With ωB97M-V//ωB97X-D3(BJ), we obtain for the gas-phase dissociative ionization e⁻ + Ir(hfac)(C2H4)2 → Ir(C2H4)2⁺ + hfac + 2 e⁻ (hfac: hexafluoroacetylacetonato) (remark: not checked against measurements; a ground state's spin is unsure) a thermochemical onset at 0 K of 11.59 eV.
Calculations on the gas-phase dissociative ionization e⁻ + BCl(OiPr) → B(OiPr) + Cl⁺ + 2 e⁻ with PBE0-D3(BJ)//ωB97X-D3(BJ) (remark: not checked against measurements) yield a thermochemical onset at 0 K of 16.39 eV.
With ωB97M-V//ωB97X-D3(BJ), we obtain for the gas-phase DEA pathway from SiH3(NSi2H6) to the fragment anion NSi2H6⁻ and its neutral counterpart SiH3 (remark: not checked against measurements) a thermochemical onset at 0 K of 1.71 eV.
Calculations on the gas-phase dissociative ionization e⁻ + BMeCl → BCl⁺ + CH3 + 2 e⁻ with PBE0-D3(BJ)//ωB97X-D3(BJ) (remark: not checked against measurements) yield a thermochemical onset at 0 K of 12.75 eV.
With PBE0-D3(BJ)//ωB97X-D3(BJ), we obtain for the gas-phase dissociative ionization e⁻ + SiH2Et2 → SiH2Et⁺ + C2H5 + 2 e⁻ (remark: not checked against measurements) a thermochemical onset at 0 K of 10.57 eV.
With PBE0-D3(BJ)//ωB97X-D3(BJ), we obtain for the electron-induced ion-pair dissociation of gaseous SiCl(NH3) into NH3⁺ and SiCl⁻ (remark: not checked against measurements) a thermochemical onset at 0 K of 9.67 eV.
With B2GP-PLYP-D3(BJ)//ωB97X-D3(BJ), we obtain for the gas-phase dissociative ionization e⁻ + MoO2(NEtMe) → MoO2⁺ + NEtMe + 2 e⁻ (remark: not checked against measurements; spin-contaminated) a thermochemical onset at 0 K of 12.62 eV.
With r2SCAN-D4//ωB97X-D3(BJ), we obtain for gas-phase Sn(NH2)3⁺ production via e⁻ + Sn(NH2)4 → Sn(NH2)3⁺ + NH2 + 2e⁻ (remark: not checked against measurements; a structure keeps a stray imaginary mode) a thermochemical onset at 0 K of 9.57 eV.